Computed values

- Al2BP2As [I-4m2]: DFT (PBEsol) v_t (polycrystal) 4.144 km/s, elastic Debye temperature θ_D 524.4 K
- CdZn3STe3 [Amm2]: DFT (PBEsol) v_t (polycrystal) 1.996 km/s, elastic Debye temperature θ_D 221.6 K
- SnGe3RuP4 [P1]: PET-OMat-S (machine-learned potential) v_t (polycrystal) 3.338 km/s, elastic Debye temperature θ_D 408.5 K
- Zn2HfGeO6 [R3]: SevenNet-0 (machine-learned potential) v_t (polycrystal) 2.135 km/s, elastic Debye temperature θ_D 322.2 K
- Mn8CN [Fm-3m]: MACE-MPA-0 (machine-learned potential) v_t (polycrystal) 3.718 km/s, elastic Debye temperature θ_D 556.9 K
- CsTiTeSe [Cc]: hybrid DFT (HSE06) v_t (polycrystal) 1.120 km/s, elastic Debye temperature θ_D 108.8 K
- Ba5SrZrO8 [Immm]: DFT (PBEsol) v_t (polycrystal) 2.808 km/s, elastic Debye temperature θ_D 344.5 K
- TaV2Ni [Ama2]: PET-OMat-S (machine-learned potential) v_t (polycrystal) 2.915 km/s, elastic Debye temperature θ_D 402.4 K
- CrMo3B4 [Cm]: PET-OMat-S (machine-learned potential) v_t (polycrystal) 4.662 km/s, elastic Debye temperature θ_D 716.5 K
- V4Fe5Al [P4/mmm]: DFT (PBEsol) v_t (polycrystal) 3.463 km/s, elastic Debye temperature θ_D 513.9 K
- CdHg5S3Se3 [Cm]: PET-OMAD-S (machine-learned potential) v_t (polycrystal) 1.370 km/s, elastic Debye temperature θ_D 153.6 K
- W3Ag [Immm]: DFT (PBEsol) v_t (polycrystal) 2.294 km/s, elastic Debye temperature θ_D 305.0 K
- Cu3AgO4 [Fmmm]: SevenNet-0 (machine-learned potential) v_t (polycrystal) 1.705 km/s, elastic Debye temperature θ_D 251.3 K
- Co4PdPt5Ni2 [P1]: EAM (force field) v_t (polycrystal) 2.026 km/s, elastic Debye temperature θ_D 289.7 K
- Ti3VFe4 [P4/mmm]: DFT (PBEsol) v_t (polycrystal) 3.606 km/s, elastic Debye temperature θ_D 522.6 K
- Sn2GeSe4 [C2/m]: DFT (PBEsol) v_t (polycrystal) 1.662 km/s, elastic Debye temperature θ_D 189.3 K